{"compound": "aluminum arsenate (AlAsO4)", "space_group": "I-4, tetragonal", "method": "r²SCAN", "lattice vibrational free energy at 50 K [meV per atom]": 87, "lattice vibrational free energy at 100 K [meV per atom]": 85, "lattice vibrational free energy at 200 K [meV per atom]": 76, "lattice vibrational free energy at 298 K [meV per atom]": 61, "lattice vibrational free energy at 600 K [meV per atom]": -17, "lattice vibrational free energy at 1000 K [meV per atom]": -172}
{"compound": "Ta2MoO6", "space_group": "P-31m", "method": "r2SCAN+U", "lattice vibrational free energy at 50 K [meV per atom]": 68, "lattice vibrational free energy at 100 K [meV per atom]": 66, "lattice vibrational free energy at 200 K [meV per atom]": 58, "lattice vibrational free energy at 298 K [meV per atom]": 42, "lattice vibrational free energy at 600 K [meV per atom]": -42, "lattice vibrational free energy at 1000 K [meV per atom]": -208}
{"compound": "NiMoP8", "space_group": "P-31c, trigonal", "method": "r²SCAN", "lattice vibrational free energy at 50 K [meV per atom]": 55, "lattice vibrational free energy at 100 K [meV per atom]": 54, "lattice vibrational free energy at 200 K [meV per atom]": 45, "lattice vibrational free energy at 298 K [meV per atom]": 29, "lattice vibrational free energy at 600 K [meV per atom]": -61, "lattice vibrational free energy at 1000 K [meV per atom]": -238}
{"compound": "GaIrFeHf", "space_group": "F-43m, cubic", "method": "r²SCAN", "lattice vibrational free energy at 50 K [meV per atom]": 31, "lattice vibrational free energy at 100 K [meV per atom]": 27, "lattice vibrational free energy at 200 K [meV per atom]": 10, "lattice vibrational free energy at 298 K [meV per atom]": -19, "lattice vibrational free energy at 600 K [meV per atom]": -150, "lattice vibrational free energy at 1000 K [meV per atom]": -383}
{"compound": "ThTe2I2", "space_group": "C2/m, monoclinic", "method": "r2SCAN+rVV10", "lattice vibrational free energy at 50 K [meV per atom]": 14, "lattice vibrational free energy at 100 K [meV per atom]": 5, "lattice vibrational free energy at 200 K [meV per atom]": -29, "lattice vibrational free energy at 298 K [meV per atom]": -75, "lattice vibrational free energy at 600 K [meV per atom]": -262, "lattice vibrational free energy at 1000 K [meV per atom]": -568}
{"compound": "Al5As3Se3", "space_group": "Pmm2", "method": "r²SCAN", "lattice vibrational free energy at 50 K [meV per atom]": 42, "lattice vibrational free energy at 100 K [meV per atom]": 38, "lattice vibrational free energy at 200 K [meV per atom]": 23, "lattice vibrational free energy at 298 K [meV per atom]": -3, "lattice vibrational free energy at 600 K [meV per atom]": -122, "lattice vibrational free energy at 1000 K [meV per atom]": -337}
{"compound": "bismuth telluride (Bi2Te3)", "space_group": "P-3m1, trigonal", "method": "r2SCAN+rVV10", "lattice vibrational free energy at 50 K [meV per atom]": 13, "lattice vibrational free energy at 100 K [meV per atom]": 3, "lattice vibrational free energy at 200 K [meV per atom]": -33, "lattice vibrational free energy at 298 K [meV per atom]": -80, "lattice vibrational free energy at 600 K [meV per atom]": -271, "lattice vibrational free energy at 1000 K [meV per atom]": -584}
{"compound": "CoAgF3", "space_group": "R-3c, rhombohedral", "method": "r2SCAN+U", "lattice vibrational free energy at 50 K [meV per atom]": 39, "lattice vibrational free energy at 100 K [meV per atom]": 35, "lattice vibrational free energy at 200 K [meV per atom]": 17, "lattice vibrational free energy at 298 K [meV per atom]": -11, "lattice vibrational free energy at 600 K [meV per atom]": -138, "lattice vibrational free energy at 1000 K [meV per atom]": -365}
{"compound": "CdBiO3", "space_group": "R3, rhombohedral", "method": "r²SCAN", "lattice vibrational free energy at 50 K [meV per atom]": 48, "lattice vibrational free energy at 100 K [meV per atom]": 45, "lattice vibrational free energy at 200 K [meV per atom]": 31, "lattice vibrational free energy at 298 K [meV per atom]": 8, "lattice vibrational free energy at 600 K [meV per atom]": -104, "lattice vibrational free energy at 1000 K [meV per atom]": -308}
{"compound": "BaSrAuN", "space_group": "Cmcm", "method": "r2SCAN+rVV10", "lattice vibrational free energy at 50 K [meV per atom]": 25, "lattice vibrational free energy at 100 K [meV per atom]": 17, "lattice vibrational free energy at 200 K [meV per atom]": -10, "lattice vibrational free energy at 298 K [meV per atom]": -48, "lattice vibrational free energy at 600 K [meV per atom]": -209, "lattice vibrational free energy at 1000 K [meV per atom]": -482}
{"compound": "SrPo", "space_group": "Fm-3m", "method": "r2SCAN+rVV10", "lattice vibrational free energy at 50 K [meV per atom]": 14, "lattice vibrational free energy at 100 K [meV per atom]": 4, "lattice vibrational free energy at 200 K [meV per atom]": -30, "lattice vibrational free energy at 298 K [meV per atom]": -76, "lattice vibrational free energy at 600 K [meV per atom]": -261, "lattice vibrational free energy at 1000 K [meV per atom]": -568}
{"compound": "LiDyS2", "space_group": "R-3m", "method": "r²SCAN", "lattice vibrational free energy at 50 K [meV per atom]": 35, "lattice vibrational free energy at 100 K [meV per atom]": 32, "lattice vibrational free energy at 200 K [meV per atom]": 15, "lattice vibrational free energy at 298 K [meV per atom]": -12, "lattice vibrational free energy at 600 K [meV per atom]": -137, "lattice vibrational free energy at 1000 K [meV per atom]": -362}
{"compound": "alpha-silver aluminate", "method": "r²SCAN", "lattice vibrational free energy at 50 K [meV per atom]": 73, "lattice vibrational free energy at 100 K [meV per atom]": 71, "lattice vibrational free energy at 200 K [meV per atom]": 63, "lattice vibrational free energy at 298 K [meV per atom]": 48, "lattice vibrational free energy at 600 K [meV per atom]": -31, "lattice vibrational free energy at 1000 K [meV per atom]": -192}
{"compound": "Ba3Si2P4", "space_group": "C2/c, monoclinic", "method": "r2SCAN+rVV10", "lattice vibrational free energy at 50 K [meV per atom]": 37, "lattice vibrational free energy at 100 K [meV per atom]": 33, "lattice vibrational free energy at 200 K [meV per atom]": 14, "lattice vibrational free energy at 298 K [meV per atom]": -15, "lattice vibrational free energy at 600 K [meV per atom]": -145, "lattice vibrational free energy at 1000 K [meV per atom]": -376}
{"compound": "ScFeTeO6", "space_group": "P4_2nm, tetragonal", "method": "r2SCAN+U", "lattice vibrational free energy at 50 K [meV per atom]": 73, "lattice vibrational free energy at 100 K [meV per atom]": 72, "lattice vibrational free energy at 200 K [meV per atom]": 65, "lattice vibrational free energy at 298 K [meV per atom]": 52, "lattice vibrational free energy at 600 K [meV per atom]": -24, "lattice vibrational free energy at 1000 K [meV per atom]": -180}
{"compound": "V2NaKO6", "space_group": "C2/c, monoclinic", "method": "r²SCAN", "lattice vibrational free energy at 50 K [meV per atom]": 68, "lattice vibrational free energy at 100 K [meV per atom]": 66, "lattice vibrational free energy at 200 K [meV per atom]": 54, "lattice vibrational free energy at 298 K [meV per atom]": 34, "lattice vibrational free energy at 600 K [meV per atom]": -61, "lattice vibrational free energy at 1000 K [meV per atom]": -243}
{"compound": "magnesium pyrovanadate (Mg2V2O7)", "space_group": "C2/c, monoclinic", "method": "r²SCAN", "lattice vibrational free energy at 50 K [meV per atom]": 77, "lattice vibrational free energy at 100 K [meV per atom]": 76, "lattice vibrational free energy at 200 K [meV per atom]": 68, "lattice vibrational free energy at 298 K [meV per atom]": 52, "lattice vibrational free energy at 600 K [meV per atom]": -28, "lattice vibrational free energy at 1000 K [meV per atom]": -188}
{"compound": "zinc indate (ZnIn2O4)", "space_group": "Pnma, orthorhombic", "method": "r²SCAN", "lattice vibrational free energy at 50 K [meV per atom]": 59, "lattice vibrational free energy at 100 K [meV per atom]": 57, "lattice vibrational free energy at 200 K [meV per atom]": 46, "lattice vibrational free energy at 298 K [meV per atom]": 27, "lattice vibrational free energy at 600 K [meV per atom]": -68, "lattice vibrational free energy at 1000 K [meV per atom]": -251}
{"compound": "ZnHgMg2Se4", "space_group": "I-42m, tetragonal", "method": "r2SCAN+rVV10", "lattice vibrational free energy at 50 K [meV per atom]": 29, "lattice vibrational free energy at 100 K [meV per atom]": 23, "lattice vibrational free energy at 200 K [meV per atom]": 0.0, "lattice vibrational free energy at 298 K [meV per atom]": -34, "lattice vibrational free energy at 600 K [meV per atom]": -181, "lattice vibrational free energy at 1000 K [meV per atom]": -435}
{"compound": "ordered In0.75Al0.25P", "space_group": "P-43m, cubic", "method": "r²SCAN", "lattice vibrational free energy at 50 K [meV per atom]": 42, "lattice vibrational free energy at 100 K [meV per atom]": 39, "lattice vibrational free energy at 200 K [meV per atom]": 23, "lattice vibrational free energy at 298 K [meV per atom]": -2, "lattice vibrational free energy at 600 K [meV per atom]": -120, "lattice vibrational free energy at 1000 K [meV per atom]": -335}
{"compound": "In2BiS4", "space_group": "P4/nnc, tetragonal", "method": "r2SCAN+rVV10", "lattice vibrational free energy at 50 K [meV per atom]": 32, "lattice vibrational free energy at 100 K [meV per atom]": 27, "lattice vibrational free energy at 200 K [meV per atom]": 5, "lattice vibrational free energy at 298 K [meV per atom]": -27, "lattice vibrational free energy at 600 K [meV per atom]": -167, "lattice vibrational free energy at 1000 K [meV per atom]": -412}
{"compound": "ordered Mg0.5Cd0.5Se", "space_group": "Pc, monoclinic", "method": "r2SCAN+rVV10", "lattice vibrational free energy at 50 K [meV per atom]": 27, "lattice vibrational free energy at 100 K [meV per atom]": 21, "lattice vibrational free energy at 200 K [meV per atom]": -3, "lattice vibrational free energy at 298 K [meV per atom]": -37, "lattice vibrational free energy at 600 K [meV per atom]": -187, "lattice vibrational free energy at 1000 K [meV per atom]": -445}
{"compound": "Co2CaSi2", "space_group": "I4/mmm, tetragonal", "method": "r²SCAN", "lattice vibrational free energy at 50 K [meV per atom]": 50, "lattice vibrational free energy at 100 K [meV per atom]": 48, "lattice vibrational free energy at 200 K [meV per atom]": 39, "lattice vibrational free energy at 298 K [meV per atom]": 20, "lattice vibrational free energy at 600 K [meV per atom]": -78, "lattice vibrational free energy at 1000 K [meV per atom]": -265}
{"compound": "Al2TeO6", "space_group": "P4_2/mnm, tetragonal", "method": "r²SCAN", "lattice vibrational free energy at 50 K [meV per atom]": 89, "lattice vibrational free energy at 100 K [meV per atom]": 88, "lattice vibrational free energy at 200 K [meV per atom]": 84, "lattice vibrational free energy at 298 K [meV per atom]": 75, "lattice vibrational free energy at 600 K [meV per atom]": 14, "lattice vibrational free energy at 1000 K [meV per atom]": -119}
{"compound": "ordered inverse spinel magnesium gallate", "space_group": "P4_122, tetragonal", "method": "r²SCAN", "lattice vibrational free energy at 50 K [meV per atom]": 75, "lattice vibrational free energy at 100 K [meV per atom]": 74, "lattice vibrational free energy at 200 K [meV per atom]": 68, "lattice vibrational free energy at 298 K [meV per atom]": 56, "lattice vibrational free energy at 600 K [meV per atom]": -17, "lattice vibrational free energy at 1000 K [meV per atom]": -167}
{"compound": "BaSeF", "space_group": "C2/m, monoclinic", "method": "r2SCAN+rVV10", "lattice vibrational free energy at 50 K [meV per atom]": 27, "lattice vibrational free energy at 100 K [meV per atom]": 21, "lattice vibrational free energy at 200 K [meV per atom]": -1, "lattice vibrational free energy at 298 K [meV per atom]": -35, "lattice vibrational free energy at 600 K [meV per atom]": -183, "lattice vibrational free energy at 1000 K [meV per atom]": -438}
{"compound": "Ca2SnS4", "space_group": "Cmmm", "method": "r2SCAN+rVV10", "lattice vibrational free energy at 50 K [meV per atom]": 38, "lattice vibrational free energy at 100 K [meV per atom]": 35, "lattice vibrational free energy at 200 K [meV per atom]": 20, "lattice vibrational free energy at 298 K [meV per atom]": -5, "lattice vibrational free energy at 600 K [meV per atom]": -124, "lattice vibrational free energy at 1000 K [meV per atom]": -341}
{"compound": "MgGa2GeO6", "space_group": "C2/c", "method": "r²SCAN", "lattice vibrational free energy at 50 K [meV per atom]": 73, "lattice vibrational free energy at 100 K [meV per atom]": 71, "lattice vibrational free energy at 200 K [meV per atom]": 63, "lattice vibrational free energy at 298 K [meV per atom]": 48, "lattice vibrational free energy at 600 K [meV per atom]": -33, "lattice vibrational free energy at 1000 K [meV per atom]": -196}
{"compound": "BeHg2Te3", "space_group": "Cmc2_1, orthorhombic", "method": "r2SCAN+rVV10", "lattice vibrational free energy at 50 K [meV per atom]": 25, "lattice vibrational free energy at 100 K [meV per atom]": 16, "lattice vibrational free energy at 200 K [meV per atom]": -14, "lattice vibrational free energy at 298 K [meV per atom]": -55, "lattice vibrational free energy at 600 K [meV per atom]": -223, "lattice vibrational free energy at 1000 K [meV per atom]": -505}
{"compound": "half-Heusler BiCoHf", "method": "r²SCAN", "lattice vibrational free energy at 50 K [meV per atom]": 28, "lattice vibrational free energy at 100 K [meV per atom]": 23, "lattice vibrational free energy at 200 K [meV per atom]": 3, "lattice vibrational free energy at 298 K [meV per atom]": -29, "lattice vibrational free energy at 600 K [meV per atom]": -170, "lattice vibrational free energy at 1000 K [meV per atom]": -416}
{"compound": "AlNaK2O3", "space_group": "Cmme, orthorhombic", "method": "r²SCAN", "lattice vibrational free energy at 50 K [meV per atom]": 57, "lattice vibrational free energy at 100 K [meV per atom]": 55, "lattice vibrational free energy at 200 K [meV per atom]": 43, "lattice vibrational free energy at 298 K [meV per atom]": 23, "lattice vibrational free energy at 600 K [meV per atom]": -76, "lattice vibrational free energy at 1000 K [meV per atom]": -265}
{"compound": "Zn4P6N12S", "space_group": "I-43m, cubic", "method": "r²SCAN", "lattice vibrational free energy at 50 K [meV per atom]": 102, "lattice vibrational free energy at 100 K [meV per atom]": 101, "lattice vibrational free energy at 200 K [meV per atom]": 96, "lattice vibrational free energy at 298 K [meV per atom]": 85, "lattice vibrational free energy at 600 K [meV per atom]": 23, "lattice vibrational free energy at 1000 K [meV per atom]": -110}